First-principles data

Crystal, Space group, System, Theory, Remark, Result
SiI4 adsorbed on Si-terminated hexagonal MoSi2(10-11), -, -, RPBE//rev-vdW-DF2, the same calculation in rev-vdW-DF2 missed its lab check, "adsorption energy (negative values indicate binding) 0.33 eV; formation energy E_f with respect to gaseous HI, SiH₄ and H₂ -1.99 eV"
low quartz (SiO₂), -, "Si-site Ge, charge -1, spin 1/2, about C1 symmetry, nucleus: O with 1 Si at 1.59 Å and 1 Ge at 1.88 Å, 1.88 Å from the atom with the most spin, mean of 2 alike", DD-PBE0 on HSE06 geometries, "a lower, rearranged state exists", a_iso(¹⁷O) -143 MHz; anisotropic ¹⁷O hyperfine coupling constant b (A∥ = a + 2b) -31.9 MHz; Voronoi atomic spin population ρ 0.192 electrons
Cl substituting for Si at the coincidence interface of tetragonal MoSi2(110) with Si-terminated 3C-SiC(111), -, "one solute atom per 0.71 nm², matched at 4:9 surface cells, rotated by 0.1°, SiC strained by -2% and -2.3%", r2SCAN, "not checked against measurements; an idealized interface, with no sites tried inside the SiC", energy change on moving the solute from a substitutional site in bulk MoSi₂ to the most stable segregation site -3.24 eV
gas-phase dissociative ionization e⁻ + SiMe(NH2) → SiMe⁺ + NH2 + 2 e⁻, -, -, r2SCAN-D4//ωB97X-D3(BJ), not checked against measurements, thermodynamic energy threshold E_thr at 0 K 11.49 eV
the aqueous cleavage of the Si-O bond of Si(OH)3-OSiH3 (a cluster model of SiO2) by NH3, -, "3 further explicit waters, etchant at 1 mol/L, associative path", ωB97M-V/SMD//B3LYP-D4, this method missed its lab check, "Gibbs free energy barrier at 25 °C (largest rise from the reactants or any preceding minimum) 114.7 kJ/mol; log₁₀(k_TST/s⁻¹) per bond (25 °C, [etchant] = 1 M) -7.3; base-10 logarithm of the second-order rate constant per bond in L/(mol·s) from the Eyring equation at 25 °C and infinite dilution -7.3"
InAs, No. 216, "glide on (111) with slip vector 1/2[11̄0], in the shuffle set, under 3% tensile strain along the plane's normal, counting the work against that constant stress", r2SCAN, not checked against measurements, "unstable stacking fault energy γ_usf with relaxation only normal to the slip plane 871 mJ/m²; fractional slip displacement at the energy maximum, relaxed only along the plane normal 0.5; ideal shear strength (atoms relaxed only normal to the slip plane) 6.70 GPa"
"zinc-blende ZnS(110), with one H2S for each top Zn, a third of them split into SH and H", -, "O atom (in ClMoO2; bonded to Mo; accepting an H bond from S; one of 2 alike) of the adsorbed product of the step S-H* + MoO2Cl2 → S-MoO2Cl* + HCl, coverage 0.82 per nm²", r2SCAN ΔSCF on r2SCAN+rVV10 geometries, "not checked against measurements; the surface is metastable, as it has a lower form; the product may have lower forms; less sure, as electrons probably drifted into a level that the hole pulls down", "EB(O 1s) − EB(O 1s, O bonded to Mo in MoO₂Cl₂ gas) -2.83 eV; screening contribution to the O 1s binding energy shift with respect to O bound to Mo in gaseous MoO₂Cl₂ -1.72 eV"
reaction SiOCH(CH3)2* → CH3CH(CH3)O* + Si* on Si-terminated C54-TiSi2(111), -, -, rev-vdW-DF2, not checked against measurements; the surface itself rearranges, energy of reaction with all species adsorbed separately -0.02 eV
gaseous OsOF3, -, name: trifluorooxoosmium, r2SCAN-D4//ωB97X-D3(BJ), not checked against measurements, IP_vert 11.00 eV; adiabatic IE 10.33 eV; vertical electron affinity 2.59 eV; EA (adiabatic) 3.02 eV; vertical detachment energy of the anion 3.33 eV
dissociation of adsorbed CH₃CHCH into CH₂CHCH* and H* on Si-terminated t-WSi₂(112) (tetragonal), -, -, harmonic transition-state theory on RPBE//rev-vdW-DF2, -, "lg(k_fwd/s⁻¹) at 200 °C 2.0; lg(k_fwd/s⁻¹) at 300 °C 3.7; lg(k_fwd/s⁻¹) at 400 °C 4.9; log10 of the site-normalized backward rate constant in s⁻¹ at unit coverages, 300 °C 5.5"
amorphous indium gallium oxide with an atomic In:Ga ratio of 1:1, -, "O atom (bonded to 1 In and 2 Ga; 3.84 Å from the defect) at an O vacancy holding two H (charge +2; as one H on metal and a hydroxyl; the missing O was bonded to 1 In and 2 Ga; nearest metals Ga at 1.6 Å, In at 2.1 Å, Ga at 2.7 Å, Ga at 3.0 Å and In at 3.2 Å)", HSE06 on r2SCAN geometries, such values missed their lab check; a learned potential made the glass, oxygen-17 quadrupolar coupling C_Q 5.03 MHz
Ru(0001)-(2×2) with 0.25 ML of O in hcp sites, -, "N atom (in C6H18N3Ti; bonded to 2 C and Ti, and to Ru of the surface) of the adsorbed product of the step Ti(NMe2)4 → Ti(NMe2)3* + NMe2*, coverage 0.99 per nm²", r2SCAN+rVV10, the product may have lower forms, distance from N to its nearest bonded C neighbour 1.46 Å; max. N-C bond distance 1.47 Å; N–Ti bond length 2.11 Å; r(N_ads–Ru_surf) 2.21 Å; vertical distance above the highest heavy atom of the adsorbate-free surface 1.3 Å
W, No. 223, "vacancy-trapped hydrogen, the lowest of the inequivalent W sites, H next to 4 W, including the vacancy's formation, H taken from H2 gas", RPBE on rescaled r2SCAN geometries, not checked against measurements, solution energy without ZPE correction 3.31 eV; zero-point-corrected dissolution energy (zero-point term from r²SCAN) 3.32 eV
amorphous indium gallium oxide with an atomic In:Ga ratio of 3:1, -, "Ga atom (bonded to 4 O; 3.74 Å from the defect) at an O vacancy holding one H (charge -1; as H on metal; the missing O was bonded to 3 In and 1 Ga; nearest metals Ga at 1.3 Å, In at 1.7 Å, In at 2.6 Å, In at 2.6 Å and In at 3.7 Å)", r2SCAN, "such values missed their lab check; a learned potential made the glass; metals trap two of the electrons, and in HSE06 such forms are almost never as stable as charge +1", NQCC C_Q for Ga-71 21.4 MHz; asymmetry ηQ of the quadrupole coupling tensor 0.75
C, No. 227, "substitutional Mg, charge +1, spin 3/2, about Td symmetry, nucleus: C with 4 C at 1.52 to 1.54 Å, 3.69 Å from the atom with the most spin, mean of 12 alike", HSE06, -, isotropic ¹³C hyperfine coupling constant 1.87 MHz; axial component b of the carbon-13 hyperfine tensor (A∥ = a + 2b) 0.57 MHz; Voronoi atomic spin population ρ 0.010 electrons; net s-electron spin within the atom's projector augmented-wave sphere 0.001 electrons; p-projected spin magnetization within the atom's PAW sphere 0.006 electrons
gaseous ReO3, -, name: rhenium trioxide, CCSD(T)//ωB97X-D3(BJ), not checked against measurements, adiabatic IE 10.40 eV; vertical electron affinity 3.19 eV; EA (adiabatic) 3.50 eV; vertical detachment energy of the anion 3.58 eV
Li₅Ni₃N₃, No. 189, -, LAK, not checked against measurements, "(ρ₀λ)_a, constant mean free path 235 ×10⁻¹⁶ Ω m²; c-axis ρ₀λ figure of merit in the constant-mean-free-path approximation 3.97 ×10⁻¹⁶ Ω m²; ρλ averaged over directions at constant λ 11.5 ×10⁻¹⁶ Ω m²"
β-Si₃N₄, -, Si-site Zr, r2SCAN with HSE06 band edges, less sure for a partly filled d or f shell; the host's gap may be too narrow, trap level Et − Ev (0/−) 4.55 eV; trap depth Ec − Et (0/−) 1.22 eV; trap level Et − Ev (−/2−) 5.20 eV; trap depth Ec − Et (−/2−) 0.57 eV
amorphous InGaZnO₄ quenched at 3 K/ps, -, "O atom (neighbours Zn at 2.00 Å (which has 4 O), Zn at 2.01 Å (5 O), Zn at 2.07 Å (4 O), In at 2.18 Å (5 O); 2.35 Å from the defect) at interstitial H (charge 0; as H on metal; nearest metals Zn at 1.7 Å, Zn at 1.7 Å, Ga at 2.8 Å, In at 3.1 Å and In at 3.2 Å)", HSE06 on r2SCAN geometries, a learned potential made the glass; the structure isn't a minimum in HSE06; this form is never the stable one in HSE06, s-channel spin population in the atom's projector augmented-wave sphere 0.007 electrons; p-projected spin density integrated over the atomic PAW sphere 0.162 electrons
AlN(101̄0) slab with a single H adsorbed on every top-layer N and a single NH₂ on every top-layer Al, -, "band of the C-H stretch of CH3 bonded to N (the 2nd highest in wavenumber of 3 such; 2 modes per cell) at the reacting site after the step N-H* + Hf(NEtMe)4 → N-Hf(NEtMe)3* + HNEtMe, 0.9 nm² cell", r2SCAN+rVV10, not checked against measurements; noisy force constants; the product may have lower forms, absolute IR intensity A per cell (E-field perpendicular to the surface) 53 km/mol
AlCl2 adsorbed on Al/Sc-terminated Al3Sc(111), -, -, rev-vdW-DF2, -, shortest adsorbate-surface Al-Al bond length 2.65 Å; shortest Al–Sc bond length between adsorbate and surface 2.96 Å; shortest Cl–Sc bond length between adsorbate and surface 2.64 Å; maximum Al-Cl bond length within the adsorbate 2.25 Å
gaseous Nb(NMe2), -, name: (dimethylamido)niobium, r2SCAN-D4//ωB97X-D3(BJ), not checked against measurements, IP_vert 6.35 eV; adiabatic IE 6.11 eV; vertical electron affinity 0.31 eV; EA (adiabatic) 0.34 eV; vertical detachment energy of the anion 0.34 eV
gas-phase dissociative ionization e⁻ + Mg(NH2)(OiPr) → Mg(OiPr)⁺ (rearranged) + NH2 + 2 e⁻, -, -, CCSD(T)//ωB97X-D3(BJ), not checked against measurements, thermodynamic energy threshold E_thr at 0 K 10.69 eV
a-Al₂O₃ substrate with 7.2 OH per nm² after the Ru(PhEt)(Et-chd) precursor has reacted with a surface O-H group to give bound O-Ru(PhEt)(Et-chd·H), -, "H2 adsorbed, 1.11 nm² cell", HSE06-D3(BJ)//r2SCAN+rVV10, not checked against measurements; one patch of a glass that a learned potential made; the slab has a lower form, "adsorption energy for molecular (undissociated) adsorption, negative if favorable -0.13 eV"
the Σ3 (111)[1-10] symmetric tilt grain boundary in bcc Mo, -, "pulled along its normal at 0 K with the lateral lattice held, 30-site bicrystal 4.5 Å across at its narrowest with boundaries 14 Å apart, 450 eV cutoff", r2SCAN, -, "mean lateral stress (at the highest normal stress, tension positive) 26.0 GPa; shear stress on the boundary plane (at the highest normal stress) 0.0 GPa"
zinc-blende BN, -, "O in an interstitial position, charge -2, no free-carrier scattering, 1e20 defects/cm³", PBEsol (partly with r2SCAN force constants) + T-matrix and Boltzmann transport, the same calculation in r2SCAN missed its lab check on dopants that give free carriers; the defect's scattering is probably a little low, relative lowering of the 300 K lattice thermal conductivity 64 %; 300 K thermal resistivity rise due to defects 2.1 m K/kW
zinc-blende GaP, -, "Mg in an interstitial position, in the lowest form on its migration path", r2SCAN, not checked against measurements, "ΔV_rel (q = +2, EF = EV) 20.0 Å3; defect relaxation volume in charge state +2 at EF = E_CBM 13.9 Å3"
"freestanding (100)-oriented HfO₂ thin film 5 cation layers thick, cut from the ferroelectric orthorhombic Pca2_1 phase", -, "polar axis c, bare", LDA on r2SCAN+rVV10 geometries, not checked against measurements, surface energy σ (mean of both faces) 1.90 J/m^2; E − E(bulk monoclinic P21/c) 647.6 meV per cation; energy of the parent bulk crystal relative to the bulk monoclinic (P21/c) phase 48.6 meV per cation; magnitude of the vacuum-level step across the film 0.01 eV
zinc-blende SiGe, F-43m, "vacancy of Si, an ordered alloy, charge -2, spin 1, about C3v symmetry, nucleus: Ge with 4 Si at 2.40 to 2.41 Å, 4.1 Å from the atom with the most spin, mean of 3 alike", HSE06, the ground state is unsure; the isotropic part lacks core polarization, germanium-73 hyperfine tensor eigenvalue closest to zero -3.14 MHz; ⁷³Ge A-tensor principal component (second largest in magnitude) -3.25 MHz; principal component of A(⁷³Ge) with the largest absolute value -5.35 MHz
clean Cu(111), -, "Cl atom (bonded to Zn, and to Cu of the surface; one of 2 alike) of intact adsorbed ZnCl2, coverage 1.14 per nm²", r2SCAN on r2SCAN+rVV10 geometries, "at best metastable, as a reacted form is lower", "ground-state partial charge on Cl from Bader analysis -0.57 e; Bader charge on core-ionised Cl, counting the hole's positive charge -0.01 e; Bader electron gain ΔN of the adsorbate in response to core ionization (overestimates the transferred charge) 0.60"
m-ZrO₂(1̄11) hydroxylated with 4.5 bridging OH nm⁻², -, "reaction butanal → butanal* (bound by its C and its O), 1.33 nm² cell", HSE06-D3(BJ)//r2SCAN+rVV10, r2SCAN+rVV10 missed its lab check on barriers; includes a rearrangement of the surface, activation energy from the adsorbed state 0.14 eV
bare (101) surface of anatase TiO₂, -, "ordered monolayer of the sulfonic acid C4H10O3S (R-SO3H → RSO3* + H*, R = butyl, H* on a surface anion), 3.45 molecules per nm², 2 per cell", optB88-vdW on rev-vdW-DF2 geometries, not checked against measurements, "average reaction energy per adsorbate (uncoated surface and gas as reference, negative = favourable) -2.31 eV"